Calculations on a free-standing (-101) slab of monoclinic (P21/c) HfO2 with 8 cation layers (HCl coverage of 3 per 35 Å² on each side) with r²SCAN+rVV10 (remark: not checked against measurements; some molecules are loosely bound and turn easily; sensitive to the arrangement of H; the k-mesh can miss a band edge) yield an EA (average of both surfaces) of 4.17 eV and a calculated band-gap energy (counting any surface states) of 4.2 eV.